r2SCAN+rVV10 run on gaseous hafnium tetrafluoride (HfF4), Hf atom (bonded to 4 F), isolated molecule finished: Hf–F bond length = 1.89 Å
r2SCAN+rVV10 run on pristine TiN (100) facet, Hf atom (bonded to 4 F, and to N of the surface) of intact adsorbed HfF4, surface coverage 0.86 nm⁻² finished: Hf–F bond length = 2.01 Å, Hf(adsorbate)-N(surface) bond distance = 1.96 Å, z coordinate relative to the highest non-hydrogen atom of the slab without adsorbate = 2.0 Å